Simulation summary

1. bixbyite In₂O₃, substitutional cadmium on the indium site, charge 0, spin 1/2, on the In site with 6 O at a mean 2.19 Å, about C2 symmetry, nucleus: In with 6 O at 2.13 to 2.24 Å, 2.24 Å from the atom with the most spin, mean of 2 alike: DD-PBE0 on HSE06 geometries (remark: the isotropic part lacks core polarization) Fermi contact hyperfine parameter a of ¹¹⁵In -70.6 MHz, axial hyperfine parameter b for indium-115 (with A∥ = a + 2b) 0.37 MHz